DFT results

* Al3Sc (Pm-3m), Rh migration by the vacancy mechanism, on Al's site, paired with a vacancy of Al: RPBE on r²SCAN geometries (remark: the same calculation in r2SCAN missed its lab check) activation energy for diffusion with a frozen-in vacancy concentration 1.57 eV
* clean Ru(0001), C atom (in C2H6Si; bonded to 3 H and Si, and to Ru of the surface) of the adsorbed product of the step SiMe3* → SiMe2* + Me* (earlier: SiMe3(NMe2) dissociates at its bond to NMe2), adsorbed at an areal density of 0.99/nm²: RPBE ΔSCF on r²SCAN+rVV10 geometries (remark: its lab check passed, but had no case like this; the product may have lower forms) C 1s BE (vs. EF, one-point calibration to experiment) 283.70 eV